First-principles data

the study of a defect (r2SCAN, against HSE06's band edges) gives interstitial Ag in wurtzite CdSe (space group P63mc) a ΔEf of the defect at midgap under optimal growth conditions for its formation of 0.57 eV and an energy to form the interstitial from its elemental reservoir at a mid-gap Fermi level of 0.57 eV. the study of a defect (r2SCAN, against HSE06's band edges) predicts that interstitial S in B-Nb2O5 (space group C2/c) has a ΔEf of the defect at midgap under optimal growth conditions for its formation of -0.29 eV and an energy to form the interstitial from its elemental reservoir at a mid-gap Fermi level of -0.29 eV.